Simulation summary

Br3CdClMn, two-dimensional crystal | WC (remark: doubtful: it includes the strain energy of another functional's geometry) | enthalpy of mixing from the two-dimensional end members CdMnCl4 and CdMnBr4 of the same structure type: 1.517 meV atom⁻¹